Task: estimate the DFT (r2SCAN) result for Cu4GaAl (C2/m, No. 12).
Answer: unscreened plasma energy of free electrons 8.12 eV, least unscreened plasma energy over polarisations 7.31 eV, lowest plasmon 15.80 eV, plasmonic quality −ε1/ε2 at 633 nm 0.77, sunlight absorbed by an opaque piece 25 % and daylight through a 10 nm film 27 %

Q: What does DFT (r2SCAN) give for ScMgSn2 (I4/mmm, No. 139)?
A: The field gradient Vzz (Sc) is -1.09 ×10²¹ V/m², the field gradient's asymmetry (Sc) is 0.00, the quadrupole coupling size (Sc) is 5.81 MHz, the highest NQR line (Sc) is 1.24 MHz, the field gradient Vzz (Mg) is 0.98 ×10²¹ V/m² and the field gradient's asymmetry (Mg) is 0.00.

Task: estimate the DFT (r2SCAN) result for SnF3 (C2/c).
Answer: nearest neighbours (Sn–F) 1.94 Å

Q: What does DFT (r2SCAN) give for Y4Ru3Cu (P4/mmm)?
A: The width of hyperbolic range is 0.00 eV and the mean interband ε2 from 800 to 2500 nm is 36.

Task: estimate the r²SCAN+rVV10 result for Cd2TcI8 (C2/m, No. 12).
Answer: volume 38.9 Å³/atom

Task: estimate the hybrid DFT (HSE06) result for C12H13NO3 (P2_1, No. 4).
Answer: computed least direct gap 4.81 eV and computed band gap with spin-orbit coupling 4.80 eV

Task: estimate the r²SCAN+rVV10 result for K2MnZr3S8 (R3m, No. 160).
Answer: field gradient Vzz (Mn) 0.76 ×10²¹ V/m², field gradient's asymmetry (Mn) 0.02, quadrupole coupling size (Mn) 6.07 MHz, highest NQR line (Mn) 1.82 MHz, field gradient Vzz (Zr) 2.28 ×10²¹ V/m² and field gradient's asymmetry (Zr) 0.06

Task: estimate the r²SCAN+rVV10 result for Ba3CaS4 (P4/mmm, No. 123).
Answer: field gradient Vzz (Ca) -2.13 ×10²¹ V/m², field gradient's asymmetry (Ca) 0.00, quadrupole coupling size (Ca) 2.11 MHz and highest NQR line (Ca) 0.451 MHz